{"formula": "Cl on O's site in amorphous InGaZnO4 of low density (5.24 g/cm³)", "case": "mean over sites", "xc": "DD-PBE0", "remark": "a learned potential made the glass; not checked against measurements", "Fermi level, counted upwards from the conduction band minimum, at which the ion takes two electrons and parts into a neutral O vacancy and a distant ion (charge +1) [eV]": -0.05}